tetragonal La$_{2}$Cu$_{4}$Ga$_{3}$Sn (P$\bar{4}$m2, #115), neutral Cu antisite on the Ga site (4-fold site), periodic cell with 30 atoms
functional: HISS
DOS within ~0.4 eV of E$_{F}$: 0.410 states/eV per atom

Zr3IrGa5 (P-62m), (10-10) surface, 5.7 Å film
functional: BEEF-vdW
DOS within ~0.2 eV of E$_{F}$: 0.645 states/eV per atom

tetragonal GaGe$_{2}$Sb (I$\bar{4}$2d, #122), (110) face, 6.3 Å thin film
functional: DFT-r2SCAN
⟨d$_{NN}$⟩: 2.517 angstrom
film thickness measured between the outermost atomic centers: 4.988 angstrom
shortest interatomic distance d$_{min}$: 2.445 angstrom

orthorhombic Hf$_{4}$SiC$_{2}$ (Cmcm, #63)
functional: PET-MAD-S 1.6 (machine-learned potential)
Debye temperature from elastic constants: 413.8 K

monoclinic Al$_{3}$BAsP$_{3}$ (Cm, #8)
functional: DFT-PBEsol
E$_{f}$: -0.4 eV per atom

monoclinic Pb$_{3}$Se$_{2}$Te (P2/m, #10), (110) face, 7.6 Å thin film
functional: DFT-HSE06
⟨d$_{NN}$⟩: 2.869 angstrom
film thickness measured between the outermost atomic centers: 7.154 angstrom
shortest interatomic distance d$_{min}$: 2.783 angstrom

In3Ga2Sb5 (I-4m2), (100) surface, 9.0 Å film
functional: DFT-PBEsol
theoretical minimum direct band gap: 0.443 eV

stannite Cu$_{2}$CdSnTe$_{4}$, Al-for-Cd substitution, site fraction 1/4
functional: DFT-r2SCAN
ΔE$_{sub}$: 0.3 eV

orthorhombic SrCo$_{2}$Ga$_{5}$ (Immm, #71), (100) face, 9.9 Å thin film
functional: HSE12
DOS within ~0.2 eV of E$_{F}$: 0.444 states/eV per atom

cubic CaCuBi (F$\bar{4}$3m, #216), (110) face, 4.7 Å thin film
functional: DFT-PBEsol
E$_{surf}$: 0.8 J m-2

orthorhombic TaIr (Pmma, #51), Au-for-Ir substitution (site 1 of 2), site fraction 1/12
functional: optB86b-vdW
DOS within ~0.4 eV of E$_{F}$: 0.755 states/eV per atom

hexagonal CaMg$_{3}$Cu$_{3}$ (P6$_{3}$/m, #176), (0001) face, 8.4 Å thin film
functional: DFT-PBEsol
E$_{surf}$: 0.9 J m-2